{"formula": "ZrTiSi", "sg": "I4/mmm", "xc": "mBEEF", "calculated band gap [eV]": 0.0}
{"formula": "Y₂RhAuAl₄", "sg": "Amm2", "xc": "HISS+SOC", "calculated band gap [eV]": 0.0}
{"formula": "HfSnS4", "sg": "P3m1", "case": "-1.5% biaxial strain in the (0001) plane", "xc": "mBEEF", "calculated band gap [eV]": 1.5}
{"formula": "BaZnO₂", "sg": "Cmcm", "xc": "DD-RSH-CAM+SOC", "calculated band gap [eV]": 5.3}